DFT results

Task: estimate the PBEsol on r2SCAN geometries result for dissolved Li in TiN in Fm-3m (rich limits set by the pure elements or spontaneous vacancies, ignoring other compounds) (remark: not checked against measurements).
Answer: equilibrium interstitial diffusion activation energy Q in the Ti-rich limit, measured from its lowest-energy site 5.25 eV and equilibrium interstitial diffusion activation energy Q in the N-rich limit, measured from its lowest-energy site 7.79 eV

Q: What does RPBE//r2SCAN+rVV10 give for the ligand transfer O* + Hhfac → O-H* + hfac*, which hands hfac to a top Cu atom (originally bonded to 1 O) on pristine Cu2O(111) surface (1.24 nm² supercell) (remark: not checked against measurements)?
A: The reaction energy from the separated reactants to the product is -0.31 eV and the reaction energy (from the separated reactants to the product, in the surface's lowest form found) is -0.04 eV.